Computed values

| Formula | Space group | Case | Method | Remark | Result |
|---|---|---|---|---|---|
| Ti₈Rh | I4/mmm | - | rVV10 | - | density of states within about 0.2 eV of the Fermi energy 1.830 states/eV per atom |
| Ta₂Ge | I4/mmm | - | HSE06 | - | density of states within about 0.2 eV of the Fermi energy 0.294 states/eV per atom; mean Fermi speed 7.447 10⁵ m/s; polycrystalline shear modulus in the Voigt-Reuss-Hill approximation 103.3 GPa; Young's modulus E in the Hill approximation 264.8 GPa; stiffness matrix element C11 313.5 GPa; stiffness matrix element C12 151.4 GPa |
| Ni4Au3In3 | P2/m | - | BLYP | - | density of states within about 0.2 eV of the Fermi energy 0.617 states/eV per atom |
| BaMoSe3 | P63/mmc | - | LAK | doubtful | density of states within about 0.2 eV of the Fermi energy 0.383 states/eV per atom |
| YIrIn | C2/m | - | r2SCAN | - | density of states within about 0.2 eV of the Fermi energy 0.464 states/eV per atom; polycrystalline shear modulus in the Voigt-Reuss-Hill approximation 30.90 GPa; Young's modulus E in the Hill approximation 82.77 GPa; isotropic Poisson ratio (VRH) 0.340; longitudinal sound velocity vl (polycrystalline) 3.589 km/s; transverse acoustic velocity vT in polycrystalline form 1.769 km/s |
| Ru2AlB2 | Cmmm | on the lattice of Fe2AlB2 | PBEsol | - | density of states within about 0.2 eV of the Fermi energy 0.508 states/eV per atom |
| SrMg₂Ag₄ | I4/mmm | +2% uniaxial strain along [110] | LDA | doubtful | density of states within about 0.2 eV of the Fermi energy 0.335 states/eV per atom |
| HfZrB₂ | P4/mmm | on the lattice of HfZrC2 | PBEsol | - | density of states within about 0.2 eV of the Fermi energy 0.501 states/eV per atom; mean Fermi speed 7.058 10⁵ m/s |
| La₃GeN₂ | I4/mmm | - | HSE06 | - | density of states within about 0.2 eV of the Fermi energy 0.375 states/eV per atom |
| LiScTaCoCu₂Al₃ | Pm | +1.6% biaxial strain in the (001) plane | PBEsol | - | density of states within about 0.2 eV of the Fermi energy 0.711 states/eV per atom; strain energy per atom 3.130 meV atom⁻¹; average in-plane stress (tensile positive) 1.955 GPa |
| Au3Mg4 | I4/mmm | +2.4% biaxial strain in the (110) plane | r2SCAN | - | density of states within about 0.2 eV of the Fermi energy 0.299 states/eV per atom; strain energy per atom 9.906 meV atom⁻¹; average in-plane stress (tensile positive) 3.344 GPa |
| VHf₂Se₆ | P-31m | - | r2SCAN | - | density of states within about 0.2 eV of the Fermi energy 0.349 states/eV per atom; spin polarization P close to the Fermi level 67.45 %; largest on-site spin moment 1.499 μ_B |
| HfTi2P4 | Immm | - | SCAN+rVV10 | - | density of states within about 0.2 eV of the Fermi energy 0.431 states/eV per atom |
| Mg₂Y₆N | Fm-3m | -0.8% biaxial strain in the (001) plane | LDA | - | density of states within about 0.2 eV of the Fermi energy 1.240 states/eV per atom |
| CdSn₂Se₂Te | Fmm2 | on the lattice of GeSn2Se2Te | r2SCAN | - | density of states within about 0.2 eV of the Fermi energy 0.182 states/eV per atom |
| Zn₃CuS₄ | P-43m | - | LDA | - | density of states within about 0.2 eV of the Fermi energy 0.579 states/eV per atom |